Calculations on adsorbed CH3NCCH2 on Al/Sc-terminated Al3Sc(111) with r2SCAN+rVV10//rev-vdW-DF2 (remark: the same calculation in rev-vdW-DF2 missed its lab check) yield a chemisorption or physisorption energy (negative if bound) of -2.73 eV and an E_form (ref. CH4(g), NH3(g), H2(g)) of 2.96 eV. Calculations on CH3CH2CH2 adsorbed on the Si-terminated C54 TiSi2(111) surface with RPBE//rev-vdW-DF2 (remark: the same calculation in rev-vdW-DF2 missed its lab check) yield a formation energy referenced to gas-phase CH4 and H2 of 2.32 eV. With CCSD(T)//ωB97X-D3(BJ), we obtain for the gas-phase reaction HCl + cyclo[NHSiH2NHSiH2] → NH2SiH2NHSiH2Cl (second reactant: a molecular model of a silazane ring of two Si; surface modeled: silicon nitride) (remark: not checked against measurements; a structure keeps a stray imaginary mode) an enthalpy of activation at 298 K (singlet pathway, from separated reactants) of 27.3 kJ mol⁻¹. Calculations on Sc-substituted rutile TiO2 (8-f.u. supercell, 2 Sc_Ti, 1 oxygen vacancy) (lowest-energy ordering sampled, (110) thin film, biaxial misfit strain of 0%, Imm2 structure, undistorted rutile axes labeled so that a ≤ b) with DFT (LDA) (remark: not checked against measurements; for one orientation of the dopants) yield a lattice constant a of 4.598 Å, a length of lattice vector b of 4.598 Å, a c-axis length of 3.025 Å, a V/Z of 31.92 Å3 and a max(abs(α − 90°), abs(β − 90°), abs(γ − 90°)) of 3.3 °. Calculations on the step NH* + O* → OH* + N* on the (10-15) facet of Ru with RPBE//rev-vdW-DF2 (remark: not checked against measurements) yield a ΔE_rxn (species adsorbed separately) of 0.09 eV. Calculations on Cl on O's site next to interstitial H in α-Al2O3 [R-3c] (charge +1, spin 1/2, about C1 symmetry, nucleus: H with 2 Al at 1.83 to 1.93 Å and 6 O at 2.00 to 2.09 Å, part of the defect and with the most spin) with PBEsol on HSE06 geometries (remark: this charge is never the stable one) yield a ¹H isotropic hyperfine coupling constant of 1250 MHz, a T(¹H) (A∥ = A_iso + 2T) of 9.35 MHz and a ∫(ρ↑ − ρ↓) dV over the atom's Voronoi cell of 0.594 electrons. With optB88-vdW//rev-vdW-DF2, we obtain for adsorbed SiCl2F2 on Si-terminated CoSi2(111) (remark: the same calculation in rev-vdW-DF2 missed its lab check on binding energies) a harmonic-oscillator adsorption free energy at 10 Pa, 200 °C of 0.79 eV, a harmonic-oscillator adsorption free energy at 10 Pa, 300 °C of 1.02 eV and a harmonic-oscillator adsorption free energy at 10 Pa, 400 °C of 1.26 eV. Calculations on Ru4 cluster adsorbed on monolayer WSe2 (lowest-energy structure found, unreacted with the surface) with r2SCAN+rVV10 (remark: this method missed its lab check; rests on an intact structure that is metastable against reacting with the surface) yield a ΔE of fission into supported clusters of size 2 and 2 of 3.58 eV.